amorphous In-Ga-Zn oxide (In:Ga:Zn = 1:3:6), O atom (bonded to 2 Ga and 1 Zn; 3.61 Å from the defect) at interstitial H (charge +1; as a hydroxyl; nearest metals Zn at 2.5 Å, Ga at 2.7 Å, In at 2.8 Å, Zn at 3.0 Å and Zn at 3.1 Å) / HSE06 on r²SCAN geometries (remark: such values missed their lab check; a learned potential made the glass) / quadrupole coupling C_Q of ¹⁷O: 6.09 MHz
(001)-oriented Si0.25Ge0.75 (2×1 surface, H-capped apart from the active site), band of the antisymmetric stretch of H bonded to B and Si (mixed with the symmetric stretch of H bonded to B and Si; one mode per cell) at the reacting site after the step B2H6(g) → BH3* + BH3(g) (at the two atoms of one dimer (bare Si and bare Si)), supercell cross-section 2.5 nm² / r²SCAN+rVV10 (remark: the product may have lower forms) / share of the named motion in the band: 56 %
monoclinic ZrO2 in P21/c, Nb on Zr's site, charge -1, spin 1, about C1 symmetry, nucleus: O with 3 Zr at 2.13 to 2.24 Å and 1 Nb at 2.21 Å, 2.21 Å from the atom with the most spin / r²SCAN on HSE06 geometries / quadrupole coupling eQVzz/h of ¹⁷O: -1.06 MHz / net spin on the atom (in its Voronoi cell): 0.057 electrons
the aqueous cleavage of the Si-O bond of Si((CH2)3NH2)(OH)2-OSiH3 (a cluster model of a low-k film or a silane's monolayer) by H3PO4, 3 further explicit waters, etchant at 1 mol/L, associative path / LC-ωPBE-D3(BJ)/SMD//B3LYP-D4 (remark: this method missed its lab check) / Gibbs energy of the reactant complex relative to the separated reactants (25 °C): -20.7 kJ/mol / Gibbs energy of the intermediate relative to the separated reactants (adduct, 25 °C): 10.9 kJ/mol / Gibbs energy of the second transition state relative to the separated reactants (Si-O breaks and H transfer, 25 °C): 27.2 kJ/mol / Gibbs energy of the product complex relative to the separated reactants (25 °C): -26.6 kJ/mol